r2SCAN meta-GGA predicts that CsGa2H3P2O10 (P21/c) has an electron effective mass of 0.48 mₑ.
r2SCAN meta-GGA gives Yb2IrGe2 (C2/m, #12) an unscreened Drude plasma frequency ħω_p of 2.70 eV, a minimum unscreened plasma energy over polarizations of 1.43 eV, a lowest-energy plasmon of 15.61 eV, an absorptance averaged over the solar spectrum in the opaque limit of 49 %, a visible transmittance T_vis at a film thickness of 10 nm of 33 % and a spectral width of the hyperbolic regime of 0.00 eV.
r2SCAN meta-GGA gives Ta4MnSi (P4/mcc, #124) a magnitude of the Mn quadrupole coupling constant of 22.3 MHz, a maximum manganese nuclear quadrupole resonance (NQR) frequency of 6.68 MHz, a silicon electric field gradient (V_zz) of 3.85 ×10²¹ V/m² and an EFG asymmetry parameter η at the Si site of 0.00.
r2SCAN meta-GGA gives Ba6Zn2Al (Immm) a shortest Zn–Zn bond length of 2.47 angstrom, a closest Ba–Zn contact distance of 3.46 angstrom and a closest Ba–Al contact distance of 3.62 angstrom.